Computed values

At the LAK on r²SCAN geometries level, a Zn atom (bonded to 4 O and 1 H; to 5 O without the defect; 1.68 Å from the defect) at interstitial H (charge -1; as H on metal; nearest metals Zn at 1.6 Å, Zn at 1.7 Å, In at 3.2 Å, In at 3.2 Å and Ga at 3.3 Å) in amorphous-phase InGaZnO<sub>4</sub> (remark: such values missed their lab check; a learned potential made the glass; usually not the lowest form at this charge) shows a ⁶⁷Zn quadrupolar coupling constant C_Q of 17.7 MHz.